Computed values

| formula | symmetry | case | theory | remark | result |
|---|---|---|---|---|---|
| RuSi | Pm-3m | H trapped at a vacancy of Ru, H next to 1 Ru and 4 Si | r²SCAN | - | Bader charge of H -0.29 e; Bader volume of H 4.2 Å³ |
| HfZrO₄ | Pc | V_O–Al_Zr pair, polar orthorhombic phase, Hf and Zr in alternate (001) planes, charge +2, spin 1/2, on the O site with 2 Hf and 2 Zr at a mean 2.19 Å, about C1 symmetry, nucleus: Zr with 7 O at 2.04 to 2.29 Å, 3.69 Å from the atom with the most spin | HSE06 | - | quadrupole coupling eQVzz/h of ⁹¹Zr -20.9 MHz; field-gradient asymmetry η 0.70; net spin on the atom (in its Voronoi cell) -0.001 electrons; net s spin on the atom (in its PAW sphere) -0.001 electrons; net d spin on the atom (in its PAW sphere) -0.001 electrons |
| CH3CH2CH3 adsorbed on W(110) | - | - | RPBE//rev-vdW-DF2 | the same calculation in rev-vdW-DF2 missed its lab check | adsorption energy (negative if bound) 0.24 eV; formation energy (against CH4(g) and H2(g)) 1.84 eV |
| Ga-site-doped GaAs (F-43m) with 3.4×10²⁰ Si atoms per cm³ (1.56% of that sublattice) | - | periodic charge-neutral doping, pristine r2SCAN lattice constants, SOC not included | r²SCAN | the same calculation in HSE06 missed its lab check | computed change in the band gap (undoped host with as many electrons in jellium) -0.002 eV |
| NH₃ adsorbed at the a-Si₃N₄ surface with 4.3 nm⁻² NH₂ and 4.3 nm⁻² NH | - | molecular adsorption, coverage 0.86 nm⁻² | RPBE-D3//r2SCAN+rVV10 | not checked against measurements; one small patch, and a learned potential made the glass; the surface is metastable, as it has a lower form | adsorption energy (negative if bound) -0.53 eV |
| gas-phase reaction [Zn(OEt)2]2 → 2 Zn(OEt)2 | - | - | PBE0-D3(BJ) | not checked against measurements | dissociation enthalpy at 298 K 165.0 kJ/mol; reaction entropy at 298 K and 1 bar 191 J/(mol K) |
| amorphous In-Ga-Zn oxide (In:Ga:Zn = 1:3:6) | - | Zn atom (bonded to 4 O; 2.36 Å from the defect) at interstitial H (charge +1; as a hydroxyl; nearest metals Zn at 2.4 Å, Ga at 2.4 Å, Ga at 2.5 Å, Ga at 2.5 Å and Zn at 2.6 Å) | HSE06 on r2SCAN geometries | such values missed their lab check; a learned potential made the glass; includes a lasting rearrangement of the glass | quadrupole coupling C_Q of ⁶⁷Zn 18.8 MHz |
| amorphous Ta₂O₅ film surface with an areal OH density of 4.7/nm² | - | reaction O-H* + Hf(NMe2)4 → O-Hf(NMe2)3* + HNMe2 (Hf(NMe2)4 = tetrakis(dimethylamido)hafnium) at a full inhibitor layer of trimethoxy(propyl)silane (bound by Si(nPr)(OMe)3 + H* → SiC5H13O2* + CH4O; 1.6 per nm²), less one molecule per cell,, 1.27 nm² supercell | optB88-vdW//r2SCAN+rVV10 | not checked against measurements; one patch of a glass that a learned potential made; the slab has a lower form | reaction energy (from the separated reactants to the adsorbed products) -2.94 eV; reaction energy (from the separated reactants to the separated products) -1.90 eV |
| monoclinic Ga₂O₃ | - | O vacancy, 3-fold O site, two of its bonds to octahedral Ga, q = +2, without phonon-carrier scattering, defect density 1e20 cm⁻³ | r2SCAN + T-matrix and Boltzmann transport | this method missed its lab check on dopants that give free carriers; the defect's scattering is probably a little low; the longest shear waves are probably too slow; a lower structure may have been missed; this charge state may not be the stable one | mean phonon-defect scattering rate (1 THz) 2.4 ns⁻¹ |
| an N dangling bond (backed by two Si) near the interface of SiO2 on Si3N4 (model 2) | - | 5.1 Å into the amorphous Si3N4 from interface 1 | HISS | one site in one model; the same calculation in HSE06 missed its lab check | transition level above valence band of amorphous Si3N4 (0/-1) 1.64 eV |
| AlCl3 adsorbed on bare tetragonal SrTiO3(001), SrO-ended | - | coverage 0.83 per nm², intact | r2SCAN+rVV10 | the real surface's reconstruction is left out | net Bader charge on the adsorbate -0.06 e; vacuum level shift on adsorption 1.51 eV |
| gas-phase reaction BPh3 → BPh2 + Ph | - | - | a collision-limit estimate on ωB97M(2)//PBE0-D3(BJ) | not checked against measurements | log10 of an upper bound on the high-pressure rate constant in s⁻¹ (200 °C) -34.0; log10 of an upper bound on the high-pressure rate constant in s⁻¹ (300 °C) -24.3; log10 of an upper bound on the high-pressure rate constant in s⁻¹ (400 °C) -17.5 |
| a-InGaZnO (In:Ga:Zn = 2:1:1) | - | O atom (bonded to 2 In and 1 Ga; 3.85 Å from the defect) at an O vacancy (charge 0; the missing O was bonded to 1 Ga and 2 Zn; nearest metals Ga at 1.6 Å, Zn at 1.6 Å, Zn at 2.8 Å, Zn at 3.0 Å and Zn at 3.3 Å) | HSE06 on r2SCAN geometries | such values missed their lab check; a learned potential made the glass | quadrupole coupling C_Q of ¹⁷O 5.31 MHz |
| loss of CF₃ from Hf(CF₃)Cl₃ to give HfCl₃ in the gas phase | - | - | ωB97M-V//ωB97X-D3(BJ) | not checked against measurements | bond dissociation energy at 0 K 3.23 eV |
| monoclinic ZrO₂ | P2₁/c | Hᵢ–Hᵢ pair, defect charge 0, C1 point symmetry | PBEsol at r2SCAN's lattice | - | bond length H-H (at the defect) 0.774 Å |
| ion-pair dissociation of gaseous LiF into Li⁺ and F⁻ by electron impact | - | - | ωB97M-V//ωB97X-D3(BJ) | not checked against measurements | thermochemical threshold energy at 0 K 7.90 eV |
| the Ca adatom on Al-terminated I4/mmm Al4Ca(101) | - | ideal cut, lowest-energy termination | PBEsol | the same calculation in r2SCAN missed its lab check on pure metals' adatoms; a lower path may exist; this ideal face wouldn't be stable in equilibrium | migration barrier (along [010]) 1.33 eV |
| a-Si:H supercell of composition H₁₂Si₁₀₈ (hydrogen atomic fraction 10%) | - | reaction Si-Si + H2O → Si-OH + H-Si of one molecule with one Si-Si bond, scission of a representative 2.34 Å Si–Si bond, attacked end attached to 4 Si, leaving end to 4 Si at 106°, 106° and 109° relative to the scissile bond | r2SCAN on r2SCAN+rVV10 geometries | barely checked against measurements; a learned potential made the glass; other bonds change too; some cells of the glass have a lower form; probably about 0.2 eV too low, to judge by coupled cluster on molecules; the highest of 2 saddles; a higher saddle may lie on the way | transition-state energy (relative to the free gas and the empty glass) 2.18 eV |
| gas-phase reaction [In(NMe2)3]2 → 2 In(NMe2)3 | - | - | PBE0-D3(BJ) | not checked against measurements | dissociation enthalpy at 298 K 192.8 kJ/mol; reaction entropy at 298 K and 1 bar 220 J/(mol K) |
| interstitial O at the tetragonal WSi₂(110)/Ti-terminated TiN(111) interface | - | A = 0.71 nm² per solute, coincidence lattice of 4:9 surface meshes, azimuthal rotation 0.2°, TiN strained by 1.2% and 0.4% | r²SCAN | not checked against measurements; an idealized interface, with no sites tried inside the TiN; the conductor would break within itself first | free-surface segregation energy from an interstitial site in bulk WSi2 (negative if bound) (solute on the TiN fracture surface) -7.12 eV |
| Si₂H₆(ads) on Si-terminated t-MoSi₂(112) (O precoverage = 12.1 nm⁻²) | - | surface cell area 1.24 nm² | rev-vdW-DF2 | the surface itself rearranges; the layer has a lower arrangement that the search missed; may include a further rebuilding of the surface | net Bader charge on the adsorbate 0.07 e; work function change on adsorption -0.67 eV; highest harmonic wavenumber of the adsorbate 2192 cm-1 |
| a regular Si-O bond near the interface of orthorhombic Hf0.5Zr0.5O2(100) on amorphous SiO2 | - | 0.6 Å into the amorphous SiO2 from interface 1, total charge 0, reaction: among the atoms of Si-O + HF, a step that breaks Hf-O, Hf-O, Si-O, Si-F and O-H and forms Hf-O, Hf-O, Si-F, Si-O and O-H | HISS | one path at one site in one model; a more direct path may be much lower; may include a change elsewhere in the stack; more than one step, with one saddle converged; not checked against measurements | energy of the transition state relative to the neutral site alone and HF in the gas 1.26 eV |
| an adatom of H on free-standing monolayer GaS | - | - | rev-vdW-DF2 | the same atoms are lower as another defect; such values missed their lab check | transition level above valence band (+1/-1) 1.54 eV; transition level below conduction band (+1/-1) 0.89 eV; transition level relative to the vacuum level (+1/-1) -4.90 eV |
| gas-phase reaction HfCpCl3 + Si(CH3)(OSiH3)3 → Hf(CH3)CpCl2 + SiCl(OSiH3)3 | - | second reactant: a molecular model of a methyl; surface modeled: a low-k organosilicate | transition-state theory with Eckart tunneling on ωB97M-V//ωB97X-D3(BJ) | not checked against measurements; another of the model's groups binds in the highest saddle, which may lie too low | log10 of the reaction probability per collision (100 °C, high-pressure limit) -30.1; log10 of the reaction probability per collision (200 °C, high-pressure limit) -25.6; log10 of the reaction probability per collision (300 °C, high-pressure limit) -22.6; log10 of the reaction probability per collision (400 °C, high-pressure limit) -20.5 |
| GaAs(110) surface terminated by one OH per top-layer Ga and one H per top-layer As | - | reaction O-H* + SiMe3(NMe2) → O-SiMe3* + HNMe2 (first ligand exchange), 1.35 nm² surface cell | HSE06-D3(BJ)//r2SCAN+rVV10 | not checked against measurements | adsorption energy before reaction (negative if bound) -0.78 eV; reaction energy (from the separated reactants to the separated products) -1.08 eV; reaction energy (from the separated reactants to the adsorbed products, before desorption) -1.52 eV; desorption energy of the gaseous product 0.44 eV |
| gas-phase reaction SiCl(CH3)3 + Si(NH2)3 → Si(CH3)3 + SiCl(NH2)3 | - | second reactant: a molecular model of a K centre, which is a threefold Si with an unpaired electron; surface modeled: silicon nitride | ωB97X-D3(BJ) | - | Si-Cl distance (new bond in the second product) 2.07 Å; Si-Cl Mayer bond order (new bond in the second product) 1.10; Hirshfeld charge on the Si in the second product 0.44 e |
| Sn at the coincidence interface of Cu(111) with N-terminated WC-type TaN(0001) | - | one solute atom per 0.66 nm², matched at 4:3 surface cells, rotated by 30°, TaN strained by -0.6% and -0.6% | PBEsol | the same calculation in r2SCAN missed its lab check; an idealized interface, with no sites tried inside the TaN; the fracture surfaces are metastable | Rice-Wang change in the work of separation per solute atom (negative if embrittling) (solute on the TaN fracture surface) -1.81 eV |
| Ru | P6₃/mmc | titanium on a ruthenium site at an I2-type (0001) stacking fault | r²SCAN | this method missed its lab check | change in the fault energy per 1% of sites (estimated for a dilute random solution) -14.2 mJ/m² |
| H-passivated Si₀.₂₅Ge₀.₇₅(001)-2×1, except at the reaction site | - | reaction Ge2H6(g) → GeH3* + GeH3* (dissociative adsorption) at the two atoms of one dimer (bare Si and bare Si), 2.51 nm² surface cell | RPBE//r2SCAN+rVV10 | not checked against measurements; one random arrangement of the alloy; other bonds change too; the product isn't quite the equation's | reaction energy (from the separated reactants to the product) -0.55 eV |
| 3C-SiC | F4̄3m | Ge_C, 1e20 neutral defects per cm³ at 300 K, in the relaxation time approximation | HSE06 (partly with r2SCAN force constants) + T-matrix and Boltzmann transport | the same calculation in r2SCAN missed its lab check; may not be converged in the phonon mesh | phonon frequency (below which 50% of the heat is carried) 2.1 THz; phonon mean free path (below which 50% of the heat is carried) 2100 nm |
| gaseous Zn(NHtBu)2 | - | name: bis(tert-butylamido)zinc | ωB97M-V without VV10//ωB97X-D3(BJ) | - | dipole moment 0.35 D |
| rock-salt MgO | - | V_Mg, charge +2, spin 2, about D4h symmetry, nucleus: O with 5 Mg at 2.07 to 2.10 Å, 3.0 Å from the atom with the most spin, mean of 2 alike | HSE06 | HSE06, which gave the structure, may spread the hole too far | isotropic ¹⁷O hyperfine coupling a -5.95 MHz; axial ¹⁷O hyperfine coupling b (A∥ = a + 2b) -6.75 MHz; quadrupole coupling eQVzz/h of ¹⁷O -2.47 MHz; field-gradient asymmetry η 0.00; net spin on the atom (in its Voronoi cell) 0.221 electrons; net s spin on the atom (in its PAW sphere) 0.005 electrons |